- KFeHf2O6 (No. 38): DFT-PBE formation enthalpy -2.5 eV/atom
- WRuIr2O8 (No. 65): DFT (LDA) (remark: doubtful: it includes the strain energy of another functional's geometry) formation enthalpy -1.5 eV/atom